According to r2SCAN, cubic nickel beryllide (space group Pm-3m) has an elastic shear modulus of 71 GPa and a Young's modulus E of 190 GPa. Experimentally, it has a Young's modulus of 186 GPa (B2).
At the r2SCAN level, Sc8B8N3Cl (space group P3m1) shows an elastic shear modulus of 152 GPa and a Young's modulus E of 352 GPa.
According to r2SCAN, hexagonal Th4Co17Ir3 (space group P-62m) has an elastic shear modulus of 36 GPa and a Young's modulus E of 100 GPa.
At the r2SCAN level, Sc6B8NF (space group P21/m) shows an elastic shear modulus of 162 GPa and a Young's modulus E of 371 GPa.
At the r²SCAN+rVV10 level, monoclinic CuGaGe2P4 (space group Pc) shows an elastic shear modulus of 60 GPa and a Young's modulus E of 149 GPa.
According to r2SCAN, hexagonal PdReN2 (space group P63/mmc) has an elastic shear modulus of 139 GPa and a Young's modulus E of 359 GPa.
At the r²SCAN+rVV10 level, monoclinic Cs6Pb5InBr18 (space group P21) shows an elastic shear modulus of 7 GPa and a Young's modulus E of 19 GPa.
According to r²SCAN+rVV10, trigonal Th13O14Te12 (space group P-3m1) has an elastic shear modulus of 24 GPa and a Young's modulus E of 61 GPa.
At the r2SCAN level, monoclinic RbCu2PaS4 (space group C2/m) shows an elastic shear modulus of 18 GPa and a Young's modulus E of 46 GPa.
At the r2SCAN level, monoclinic Hg2Te2O7 (space group C2/c) shows an elastic shear modulus of 36 GPa and a Young's modulus E of 94 GPa.
According to r2SCAN, monoclinic Y2Hf3N6 (space group C2/m) has an elastic shear modulus of 128 GPa and a Young's modulus E of 312 GPa.
At the r2SCAN level, tetragonal Y2Nb2O7 (space group I41md) shows an elastic shear modulus of 72 GPa and a Young's modulus E of 190 GPa.
At the r2SCAN level, Zr3O (space group P321) shows an elastic shear modulus of 66 GPa and a Young's modulus E of 170 GPa.
According to r²SCAN+rVV10, hexagonal Pd4PtBi3Sb (space group P63/mmc) has an elastic shear modulus of 22 GPa and a Young's modulus E of 63 GPa.
At the r²SCAN+rVV10 level, orthorhombic Al2SbAs (space group Pmn21) shows an elastic shear modulus of 38 GPa and a Young's modulus E of 95 GPa.
According to r2SCAN, orthorhombic Sr3B2N4 (space group Cmmm) has an elastic shear modulus of 35 GPa and a Young's modulus E of 90 GPa.